Computed values

Within r2SCAN ΔSCF on HSE06 geometries, an O atom (bonded to 2 Si at 1.57 to 1.74 Å with an angle of 152°; 3.2 Å from the defect's centre; 2.2 Å into the amorphous SiO2 from the interface) at interstitial H (charge -1; 4.3 Å into the amorphous SiO2 from the interface) in a stack of SiO₂/strained-Si₀.₇₅Ge₀.₂₅(001) (in-plane lattice constant of Si) (remark: atoms' shifts narrowly missed their lab check; one small model of the interface; the alloy is an ordered stand-in) is found to have an O 1s BE shift (reference: mean peak position inside the amorphous SiO₂, defect absent) of -2.29 eV.
the gas-phase reaction Si(OCH3)3(CH2CH2CH3) + B(OH)(OSiH3)2 → Si(OCH3)2(CH2CH2CH3)(OB(OSiH3)2) + CH3OH (second reactant: a molecular model of boron's hydroxyl; surface modeled: silica) was studied in ωB97M-V//ωB97X-D3(BJ) (remark: not checked against measurements), where its ΔH_rxn at 298 K equals -9.2 kJ mol⁻¹, its Gibbs free energy of the products relative to the reactants at 100 °C and 1 bar equals -2.1 kJ mol⁻¹, its Gibbs free energy of the products relative to the reactants at 200 °C and 1 bar equals 0.5 kJ mol⁻¹, its Gibbs free energy of the products relative to the reactants at 300 °C and 1 bar equals 3.3 kJ mol⁻¹ and its Gibbs free energy of the products relative to the reactants at 400 °C and 1 bar equals 6.1 kJ mol⁻¹.
gaseous NO2 (name: nitrogen dioxide) was studied in ωB97M-V//ωB97X-D3(BJ), where its energy change of the cation on relaxation from the neutral geometry equals -1.91 eV and its energy change on structural relaxation of the anion after vertical electron attachment equals -0.86 eV.
Within HSE06+rVV10 on r2SCAN+rVV10 geometries, one Na atom on suspended single-layer 1H-WSe₂ with a vacancy cluster of one W plus three nearest-neighbour Se atoms, cut from the top face (at the site where it settles coming from above, 77 atoms per repeat unit of the sheet) is found to have a top filled electronic level, measured from the vacuum level on the side where the atom sits of -4.82 eV and a LUMO energy relative to the vacuum level on the atom's side of -4.04 eV.